DFT results

Formula & Theory & Remark & Result \\
\hline
amorphous Ni$_{0.5}$Pd$_{0.5}$ & r²SCAN & a learned potential made the glass & mean coordination 12.1; mean bond length 2.621 Å \\
amorphous In18Sb6Se76 & r2SCAN+rVV10 & a learned potential made the glass & mean coordination 2.96; mean bond length 2.615 Å; formation energy -0.231 eV/atom \\